Formula; Case; Method; Remark; Average O 1s XPS binding-energy shift (initial-state approximation, referenced to the same atoms without the defect) [eV]
amorphous InGaZnO4 of low density (4.75 g/cm³); "12 non-hydroxyl O atoms (those within 4 Å of the defect) at interstitial H (charge -1; as a hydroxyl; nearest metals Ga at 2.3 Å, In at 2.6 Å, Zn at 3.0 Å, Ga at 3.1 Å and In at 3.1 Å)"; r²SCAN; "not checked against measurements; a learned potential made the glass; metals trap two of the electrons, and in HSE06 such forms are almost never as stable as charge +1; without the cell's charged background, about 0.2 eV higher per unit of positive charge"; -0.26